DFT results

crystal & symmetry & functional & index of refraction along b at a wavelength of 589 nm & principal refractive index at 589 nm (axis inclined 38° to c) & refractive index for 589 nm light polarised at an angle of 42° to the a-axis \\
\hline
LiAsSeS & Pm & r2SCAN shifted to the HSE06 gap & 3.67 & 3.13 & 3.88 \\